DFT results

Crystal	Symmetry	Theory	Theoretical band-gap energy [eV]
triclinic zinc molybdenum oxide ZnMo2O4	P-1	HSE06	1.06
CaCoRhSi2	I-4m2	HSE06	0.00
rhombohedral Na3LiMo2O8·6H2O	R3c	HSE06	6.26
CmZnPO	R-3m	HSE06	1.85
tetragonal Sr2FeSbO6	I4/m	GW (G0W0@r²SCAN)	3.07
Ba2CaF8	Cm	HSE06	3.03
La6As5Te	C2/m	r²SCAN+rVV10	0.00
monoclinic C22H18O8Zn	C2	HSE06	3.11
monoclinic RbZn(SO4)Cl	P2_1/c	HSE06	6.56
rhombohedral ordered Cs0.5Na0.5PbCl3	R3	HSE06	3.83
SrPt	P63/mmc	r2SCAN	0.00
monoclinic Mg-Ga-Bi compound Mg3GaBi2	C2/m	r²SCAN+rVV10	0.00
monoclinic calcium aluminum tantalum oxide CaAlTaO5	C2/c	GW (G0W0@r²SCAN)	6.38
monoclinic C18H17NO4	P2_1	HSE06	3.24
tetragonal Rb2PtCl2F4	I4/mmm	r2SCAN	2.26
monoclinic cesium plutonium iridium oxide CsPuIrO6	C2/m	HSE06	0.00
triclinic C17H16N2O4S	P-1	HSE06	2.79
orthorhombic FePO4	Pna2_1	HSE06	4.38
BaYCo2O5	P1	HSE06	0.00
monoclinic chromium rhodium selenide CrRh2Se4	C2/m	HSE06	0.00
monoclinic silver iridium bromide Ag3IrBr7	Cm	r²SCAN+rVV10	0.00
trigonal ordered Hf0.5Zr1.5CTe	P3m1	r2SCAN	0.00
trigonal cesium potassium plutonium fluoride CsKPuF6	P-31c	HSE06	4.00
tetragonal Zr-Ti-Nb compound Zr2TiNb	P4/mmm	r2SCAN	0.00
monoclinic nickel manganese iodide NiMnI6	C2/m	HSE06	0.00
Li2YbGeO2S2	C2	HSE06	2.30
orthorhombic barium magnesium hydride Ba6Mg7H26	Immm	HSE06	3.99
monoclinic Ba2Fe2Si2C	C2/m	r2SCAN	0.00
rhombohedral hafnium tin sulfide Hf4SnS8	R-3m	HSE06	0.00
monoclinic Zn4Mn5Te3O18	C2/c	HSE06	1.95
monoclinic calcium lead tin sulfide CaPbSn2S4	P2/m	HSE06	0.36
monoclinic Sr6Bi2PSe	P2_1/c	HSE06	0.00